DFT results

| Formula | Functional | Remark | net Bader charge of the adsorbate [e] | Adsorption-induced work function shift Δφ for a surface area of 1.57 nm² per adsorbate [eV] | Upper end of the adsorbate's harmonic vibrational spectrum [cm-1] |
|---|---|---|---|---|---|
| surface-bound SiH2 on IrSi (011) in the b < a < c axis setting, Si-terminated | rev-vdW-DF2 | some starts fell apart, so it may be short-lived | 0.75 | -0.06 | 2118 |